[r2SCAN+rVV10] MnAl2Te4 (space group Fd-3m): magnetic moment = 0.00 Bohr magnetons per atom
[DFT-r2SCAN] AlY4Sb (space group F-43m): magnetic moment = 0.11 Bohr magnetons per atom
[DFT-r2SCAN] NbV2Au2 (space group I4/mmm): magnetic moment = 0.00 Bohr magnetons per atom
[DFT-r2SCAN] MnNi2Pt9 (space group P4/mmm): magnetic moment = 0.68 Bohr magnetons per atom
[r2SCAN+U] IrTiFeO6 (space group P-31c): magnetic moment = 0.33 Bohr magnetons per atom
[DFT-r2SCAN] ZnFe9Ge2 (space group I4/mmm): magnetic moment = 1.91 Bohr magnetons per atom
[DFT-r2SCAN] MgAmH4 (space group Cmc2_1): magnetic moment = 1.17 Bohr magnetons per atom
[DFT-r2SCAN] Fe6Ge2P (space group P-62m): magnetic moment = 1.41 Bohr magnetons per atom
[r2SCAN+U] lithium chromate(V) (Li3CrO4) (space group Pc): magnetic moment = 0.12 Bohr magnetons per atom
[DFT-r2SCAN] Cs2AcF6 (space group P-62m): magnetic moment = 0.11 Bohr magnetons per atom
[DFT-r2SCAN] Co5B2P (space group I4/mcm): magnetic moment = 0.72 Bohr magnetons per atom
[r2SCAN+U] TlCrP2O8 (space group R-3): magnetic moment = 0.08 Bohr magnetons per atom
[DFT-r2SCAN] FeRhPt2 (space group I4/mmm): magnetic moment = 1.28 Bohr magnetons per atom
[DFT-r2SCAN] K3Fe(CN)6 (space group P21/c): magnetic moment = 0.00 Bohr magnetons per atom
[DFT-r2SCAN] Pd3CoTi4 (space group P4/mmm): magnetic moment = 0.10 Bohr magnetons per atom
[DFT-r2SCAN] Pt8IrV2 (space group C2/m): magnetic moment = 0.15 Bohr magnetons per atom
[r2SCAN+U+rVV10] MnTlNaBr4 (space group P2_1/m): magnetic moment = 0.00 Bohr magnetons per atom
[r2SCAN+U] MnKAs2O7 (space group P-1): magnetic moment = 0.00 Bohr magnetons per atom
[DFT-r2SCAN] Rh4Sr3Sb4 (space group I-43m): magnetic moment = 0.17 Bohr magnetons per atom
[r2SCAN+U+rVV10] Mn2KRb3Cl8 (space group P-3m1): magnetic moment = 0.00 Bohr magnetons per atom
[r2SCAN+U] Cu3Ag6F14 (space group P1): magnetic moment = 0.22 Bohr magnetons per atom
[r2SCAN+U] Co2Na2F7 (space group C2/m): magnetic moment = 0.09 Bohr magnetons per atom
[DFT-r2SCAN] TiFe14Ge (space group Cmmm): magnetic moment = 2.14 Bohr magnetons per atom
[r2SCAN+rVV10] PuAu2Br6 (space group C2/c): magnetic moment = 0.00 Bohr magnetons per atom